compound & functional & remark & electron Schottky barrier [eV] & hole Schottky barrier [eV] & experiment \\
\hline
P$\bar{6}$m2 niobium nitride (10$\bar{1}$0)/Fm$\bar{3}$m magnesium oxide (100) interface & r2SCAN+rVV10 with HSE06 band edges & this method failed a lab check: a barrier's change between two metals on one substrate & 4.01 & 2.68 & - \\
Fm$\bar{3}$m iridium (110)/Fddd scandium(III) sulfide (001) interface & r2SCAN+rVV10 with HSE06 band edges & this method failed a lab check: a barrier's change between two metals on one substrate & 0.246 & 1.69 & - \\
R$\bar{3}$m antimony (0001)/F$\bar{4}$3m beryllium sulfide (110) interface & r2SCAN+rVV10 with HSE06 band edges & this method failed a lab check: a barrier's change between two metals on one substrate & 1.29 & 2.79 & - \\
titanium on indium arsenide (110) & r2SCAN with HSE06 band edges & this method failed a lab check: a barrier's change between two contacts on one III–V crystal; this method failed a lab check: a barrier's change between two nitrides or other such compounds on Si or Ge & -0.386 & 0.635 & - \\
Pm$\bar{3}$m HfIr$_3$ (111)/R$\bar{3}$m KLaTe$_2$ (0001) interface & r2SCAN+rVV10 with HSE06 band edges & this method failed a lab check: a barrier's change between two metals on one substrate & 1.99 & -0.0335 & - \\
Fm$\bar{3}$m titanium nitride (100)/P6$_3$/mmc SrIn$_2$P$_2$ (0001) interface & r2SCAN+rVV10 with HSE06 band edges & this method failed a lab check: a barrier's change between two metals on one substrate & 0.804 & 0.198 & - \\
Ga on GaAs(110) & r2SCAN with HSE06 band edges & this method failed a lab check: a barrier's change between two contacts on one III–V crystal; this method failed a lab check: a barrier's change between two nitrides or other such compounds on Si or Ge & 0.855 & 0.370 & Ga on GaAs: Schottky barrier for electrons 1.05 eV (film, (100) face, n-type, MBE As-rich surface, thick Ga layer), Schottky barrier for holes 0.56 eV (single crystal, (110) face, in situ cleaved, p-type, UPS) \\
Fm$\bar{3}$m gold (110)/Ia$\bar{3}$ indium oxide (110) interface & r2SCAN+rVV10 with HSE06 band edges & this method failed a lab check: a barrier's change between two metals on one substrate & 0.175 & 2.43 & - \\
Fm-3m NbN(100) on Fm-3m Cs2ZrCl6(100) & r2SCAN+rVV10 with HSE06 band edges & this method failed a lab check: a barrier's change between two metals on one substrate & 0.489 & 4.43 & - \\
zirconium on boron phosphide (001) & r2SCAN with HSE06 band edges & this method failed a lab check: a barrier's change between two contacts on one III–V crystal; this method failed a lab check: a barrier's change between two nitrides or other such compounds on Si or Ge & 0.843 & 1.10 & - \\
Pm$\bar{3}$m ruthenium aluminide (110)/Cmc2$_1$ disilicon dinitride oxide (110) interface & r2SCAN+rVV10 with HSE06 band edges & this method failed a lab check: a barrier's change between two metals on one substrate & 3.99 & 2.66 & - \\
chromium monosilicide on InGaP$_2$ (001) & r2SCAN with HSE06 band edges & this method failed a lab check: a barrier's change between two contacts on one III–V crystal; this method failed a lab check: a barrier's change between two nitrides or other such compounds on Si or Ge & 0.812 & 0.921 & - \\